* rhombohedral Al4BaHf (space group R3m), neutral vacant hafnium site, (111)-oriented, in-plane biaxial strain of +1%, supercell size 24 atoms: r2SCAN DOS near E_F (about ±0.4 eV) 0.583 states/eV per atom
* tetragonal Al6TaTi (space group P4/mmm): WC DOS near E_F (about ±0.4 eV) 0.314 states/eV per atom
* cubic Ir7Sc4Si6 (space group Im-3m), neutral scandium-on-silicon antisite defect, 34-atom simulation cell: PBE DOS near E_F (about ±0.4 eV) 0.445 states/eV per atom
* trigonal LiS6Ti3 (space group P-3m1), substitutional phosphorus impurity at the sulfur site (site 2 of 3), 1-in-18 replacement: PBE+D3(BJ) DOS near E_F (about ±0.4 eV) 0.386 states/eV per atom
* orthorhombic CoNiSi4 (space group Pmmn), substitutional copper impurity at the cobalt site, 1-in-4 replacement: PBE DOS near E_F (about ±0.4 eV) 0.198 states/eV per atom
* hexagonal Ge3Ti5 (space group P6_3/mcm), substitutional vanadium impurity at the titanium site (8-fold site), dopant: V, 10%: r2SCAN DOS near E_F (about ±0.4 eV) 0.634 states/eV per atom
* tetragonal Te (space group P4/mmm): PBE DOS near E_F (about ±0.4 eV) 0.572 states/eV per atom
* hexagonal HfMoN2 (space group P-6m2), neutral vacant nitrogen site (next to 3 Hf and 2 Mo), 32-atom simulation cell: PBEsol DOS near E_F (about ±0.4 eV) 0.423 states/eV per atom
* cubic Co7Ge6Ti4 (space group Im-3m), substitutional ruthenium impurity at the cobalt site (6-fold site), dopant: Ru, 7.14%: PBEsol (remark: doubtful: the average over energy may be far from the value at the Fermi level itself, and can even change the other way) DOS near E_F (about ±0.4 eV) 0.551 states/eV per atom
* trigonal Se4SnTa (space group P-3m1), substitutional niobium impurity at the tantalum site, 1-in-4 replacement: PBE+D3(BJ) DOS near E_F (about ±0.4 eV) 0.324 states/eV per atom
* hexagonal Mo3NbS8 (space group P-6m2), neutral vacant sulfur site (site 1 of 4), 36-atom simulation cell: GFN1-xTB (tight binding) (remark: doubtful: it relaxed to a cell whose proportions differ from the given one's by over 8%) DOS near E_F (about ±0.4 eV) 0.285 states/eV per atom
* Ti3Co3GeSi2 (space group P31m), neutral Ti-on-Si antisite, 27-atom cell: PBE DOS near E_F (about ±0.4 eV) 0.719 states/eV per atom
* orthorhombic ordered PtGe0.25Si0.75 (space group Pmn2_1): PBEsol DOS near E_F (about ±0.4 eV) 0.258 states/eV per atom
* Ag5CuSn2 (space group Pm): optB86b-vdW DOS near E_F (about ±0.4 eV) 0.268 states/eV per atom
* rhombohedral Ca3CdLa3Pb (space group R-3m): PBE DOS near E_F (about ±0.4 eV) 1.040 states/eV per atom
* hexagonal STaTe (space group P-6m2), substitutional nitrogen impurity at the sulfur site, dopant: N, 25%: PBE+SOC DOS near E_F (about ±0.4 eV) 0.652 states/eV per atom
* monoclinic C2TaTi (space group P2/m): PBE DOS near E_F (about ±0.4 eV) 0.292 states/eV per atom
* δ-MoN (space group P6_3mc), neutral vacant nitrogen site (site 1 of 2), 32-atom simulation cell: r2SCAN DOS near E_F (about ±0.4 eV) 0.369 states/eV per atom
* Hf4S2Se3Te3 (space group P3m1), Bi substituting for Se (site 1 of 3), 1 in 9: optB88-vdW DOS near E_F (about ±0.4 eV) 0.276 states/eV per atom
* trigonal As2GaIn2Sb (space group P3m1), substitutional magnesium impurity at the gallium site, 1-in-4 replacement: PBEsol DOS near E_F (about ±0.4 eV) 0.131 states/eV per atom
* orthorhombic ordered Sn0.5625Si0.4375 (space group Cmm2): PBEsol DOS near E_F (about ±0.4 eV) 0.085 states/eV per atom
* TiP-type AsZr, neutral vacant zirconium site, 32-atom simulation cell: LDA DOS near E_F (about ±0.4 eV) 0.409 states/eV per atom
* tetragonal PdSe (space group P4_2/m), substitutional gold impurity at the palladium site (site 2 of 3), 1-in-16 replacement: PBEsol (remark: doubtful: the average over energy may be far from the value at the Fermi level itself, and can even change the other way) DOS near E_F (about ±0.4 eV) 0.186 states/eV per atom
* orthorhombic Mo4Ta3Ti (space group Cmm2): PBE DOS near E_F (about ±0.4 eV) 0.874 states/eV per atom